[r2SCAN with spin–orbit coupling] Ca2NiRh2 in Immm: magneto-crystalline anisotropy energy density K_MCA = 0.035 MJ/m³, magnetic anisotropy ΔE = 0.011 meV per magnetic atom
[r2SCAN meta-GGA] PdLa₄N₂ in Cmcm: plasma frequency ωp = 1.58 eV, rms Fermi velocity ⟨v_F²⟩^(1/2) = 2.23 ×10⁵ m/s, λ × ρ0 = 47.9 ×10⁻¹⁶ Ω m², minimum plasma frequency = 1.09 eV, largest intraband plasma frequency = 2.23 eV, best-axis ρλ = 25.0 ×10⁻¹⁶ Ω m²
[r2SCAN with spin–orbit coupling] PdFeCaAs₂ in I-4m2: Fe orbital magnetic moment (spin quantization axis along c) = 0.056 μB, Fe orbital moment for magnetization along [1 −1 0] = 0.072 μB
[r2SCAN+U+rVV10] HgCuRb₂Cl₆ in I4/mmm: Hg-site Vzz = -38.0 ×10²¹ V/m², Hg quadrupolar asymmetry parameter ηQ = 0.00, abs(CQ) for Hg = 356 MHz, highest-frequency Hg NQR line = 178 MHz
[r2SCAN+rVV10 with HSE06 band edges] rhombohedral Bi₂GeTe₄(0001) on orthorhombic BiCuS₂(001) (remark: this method missed its lab check): ΔEc (Bi₂GeTe₄ relative to BiCuS₂) = -0.21 eV
[HSE06 with spin–orbit coupling] NaB3H8 in Pmn21, holes: Seebeck coefficient S at T = 300 K and doping concentration 1e+18 cm⁻³ = 680 uV/K, Seebeck coefficient S at T = 300 K and doping concentration 1e+19 cm⁻³ = 482 uV/K, Seebeck coefficient S at T = 300 K and doping concentration 1e+20 cm⁻³ = 285 uV/K, Seebeck coefficient S at T = 300 K and doping concentration 1e+21 cm⁻³ = 104 uV/K
[r2SCAN with HSE06 band edges] gallium orthoniobate (GaNbO₄) in C2/m, substitutional Ti impurity at the Nb site: acceptor level (0/−1) above Ev = 1.25 eV, acceptor level (0/−1) below Ec = 3.87 eV
[r2SCAN meta-GGA] Ir₂TiHf in Cmcm, 193Ir nuclear gamma resonance (NGR) spectrum: Mössbauer quadrupole splitting of iridium = -0.76 mm/s, Ir-site Vzz = -4.85 ×10²¹ V/m², Ir quadrupolar asymmetry parameter ηQ = 0.34